Calculated properties

Within RPBE//rev-vdW-DF2, MoOBr4_ads on molybdenum (321) (remark: the same calculation in rev-vdW-DF2 missed its lab check; some starts fell apart, so it may be short-lived) is found to have an adsorption energy (negative if bound) of -4.45 eV and a formation energy (against Mo(s), HBr(g), H2O(g) and H2(g)) of -5.40 eV.

Within rev-vdW-DF2//r2SCAN+rVV10, InMe3 adsorbed on fluorinated monoclinic HfO2(001), with 7.6 bridging F per nm² (coverage 0.95 per nm², intact) (remark: not checked against measurements; one of several forms of this termination; the surface is metastable, as it has a lower form) is found to have an adsorption energy (negative if bound) of -0.88 eV.

Within rev-vdW-DF2//r2SCAN+rVV10, HfCp2Me2 adsorbed on hydroxylated α-Al2O3(0001), with 15.3 bridging OH per nm² (coverage 0.73 per nm², intact) (remark: not checked against measurements) is found to have an adsorption energy (negative if bound) of -0.79 eV.

MoCl5 adsorbed on Si0.5Ge0.5(100)-(2×1), with one Cl on each dimer atom (coverage 0.82 per nm², intact) was studied in RPBE-D3//r2SCAN+rVV10 (remark: not checked against measurements; one random arrangement of the alloy), where its adsorption energy (negative if bound) equals -0.32 eV.

SiMe2Cl2 adsorbed on Ir(111), with a quarter layer of O in fcc hollows (2×2) (coverage 0.98 per nm², intact) was studied in rev-vdW-DF2 (remark: not checked against measurements; at best metastable, as a reacted form is lower in r2SCAN+rVV10), where its adsorption energy (negative if bound) equals -0.69 eV.

ZrCl4 on TiN(111) with the next N layer replaced by a full layer of O (coverage 1.08 per nm², intact) was studied in r2SCAN+rVV10 (remark: not checked against measurements; an idealized termination; at best metastable, as a reacted form is lower in r2SCAN+rVV10), where its adsorption energy (negative if bound) equals -0.49 eV.

EtOH adsorbed on bare bixbyite In2O3(111) (coverage 0.56 per nm², intact) was studied in HSE06-D3//r2SCAN+rVV10, where its adsorption energy (negative if bound) equals -1.17 eV.

Within HSE06-D3//r2SCAN+rVV10, Zr(NMe2)4 adsorbed on fluorinated β-Ga2O3(010), with 2.9 terminal F and 8.7 bridging F per nm² (coverage 0.73 per nm², intact) (remark: not checked against measurements; the surface is metastable, as it has a lower form; a bond of the surface opens) is found to have an adsorption energy (negative if bound) of -3.90 eV.

HCOOH adsorbed on a free sheet of graphene (coverage 0.77 per nm², intact) was studied in RPBE-D3//r2SCAN+rVV10, where its adsorption energy (negative if bound) equals -0.23 eV.

HfCl4 adsorbed on H-terminated Ge(100)-(2×1) with one H per dimer atom (coverage 0.78 per nm², intact) was studied in rev-vdW-DF2//r2SCAN+rVV10 (remark: not checked against measurements), where its adsorption energy (negative if bound) equals -0.46 eV.

AlCl3 on Si(100)-(2×1) bearing an OH–H pair on every dimer in the same-side (non-alternating) arrangement along the row (coverage 0.85 per nm², intact) was studied in r2SCAN+rVV10 (remark: not checked against measurements; counts from the monomer, though the vapour can be largely dimers), where its adsorption energy (negative if bound) equals -2.00 eV.

acetic acid adsorbed on AlN(0001), with NH2 on three in four of the top Al atoms and NH3 on the rest (coverage 1.00 per nm², intact) was studied in RPBE-D3//r2SCAN+rVV10 (remark: not checked against measurements; the slab has an unscreened polarization field; at best metastable, as a reacted form is lower in r2SCAN+rVV10), where its adsorption energy (negative if bound) equals -0.57 eV.